When a Zn atom (bonded to 4 O; 3.78 Å from the defect) at interstitial H (charge -1; as a hydroxyl; nearest metals Zn at 2.4 Å, Zn at 2.4 Å, In at 2.6 Å, Zn at 2.7 Å and In at 2.9 Å) in a-InZnO (In:Zn = 1:5) is calculated with r2SCAN (remark: not checked against measurements; a learned potential made the glass; it may ionize in a larger cell; metals trap two of the electrons, and in HSE06 such forms are almost never as stable as charge +1; without the cell's charged background, about 0.2 eV higher per unit of positive charge; with the core hole its sign may differ), the initial-state contribution to the Zn 1s binding energy shift from the average over Zn atoms in the defect-free film is -0.07 eV and the initial-state chemical shift of the Zn 1s XPS binding energy from the same atom's defect-free value is 0.12 eV.

We ran r2SCAN on a Zn atom (bonded to 4 O; 3.78 Å from the defect) at an O vacancy (charge +2; the missing O was bonded to 4 Zn; nearest metals Zn at 2.0 Å, Zn at 2.1 Å, Zn at 2.1 Å, Zn at 2.3 Å and Ga at 3.3 Å) in amorphous 5:1:6 indium-gallium-zinc oxide (remark: not checked against measurements; a learned potential made the glass; without the cell's charged background, about 0.2 eV higher per unit of positive charge; with the core hole its sign may differ) and found that its initial-state contribution to the Zn 1s binding energy shift from the average over Zn atoms in the defect-free film is 0.06 eV and its initial-state chemical shift of the Zn 1s XPS binding energy from the same atom's defect-free value is -0.14 eV.

We ran r2SCAN on a Zn atom (bonded to 4 O; 3.41 Å from the defect) at an O vacancy (charge +2; the missing O was bonded to 2 In and 2 Zn; nearest metals In at 2.2 Å, Zn at 2.2 Å, In at 2.3 Å, Zn at 2.8 Å and Zn at 3.4 Å) in a-InZnO (In:Zn = 1:2) (remark: not checked against measurements; a learned potential made the glass; without the cell's charged background, about 0.2 eV higher per unit of positive charge; with the core hole its sign may differ) and found that its initial-state contribution to the Zn 1s binding energy shift from the average over Zn atoms in the defect-free film is 0.08 eV and its initial-state chemical shift of the Zn 1s XPS binding energy from the same atom's defect-free value is 0.00 eV.

When a Zn atom (bonded to 4 O; 2.57 Å from the defect) at an O vacancy (charge +2; the missing O was bonded to 2 In and 1 Zn; nearest metals Zn at 2.4 Å, Zn at 2.6 Å, In at 2.7 Å, In at 3.0 Å and In at 3.1 Å) in amorphous In-Ga-Zn oxide (In:Ga:Zn = 2:1:3) is calculated with r2SCAN (remark: not checked against measurements; a learned potential made the glass; without the cell's charged background, about 0.2 eV higher per unit of positive charge; with the core hole its sign may differ), the initial-state contribution to the Zn 1s binding energy shift from the average over Zn atoms in the defect-free film is -0.10 eV and the initial-state chemical shift of the Zn 1s XPS binding energy from the same atom's defect-free value is 0.10 eV.

When a Zn atom (bonded to 3 O and 1 H; to 4 O without the defect; 1.66 Å from the defect) at an O vacancy holding one H (charge -1; as H on metal; the missing O was bonded to 5 Zn; nearest metals Zn at 2.0 Å, Zn at 2.0 Å, Zn at 2.2 Å, Zn at 2.4 Å and Zn at 2.5 Å) in amorphous Ga-Zn oxide (Ga:Zn = 1:5) is calculated with r2SCAN (remark: not checked against measurements; a learned potential made the glass; it may ionize in a larger cell; metals trap two of the electrons, and in HSE06 such forms are almost never as stable as charge +1; without the cell's charged background, about 0.2 eV higher per unit of positive charge; with the core hole its sign may differ), the initial-state contribution to the Zn 1s binding energy shift from the average over Zn atoms in the defect-free film is 0.40 eV and the initial-state chemical shift of the Zn 1s XPS binding energy from the same atom's defect-free value is -0.13 eV.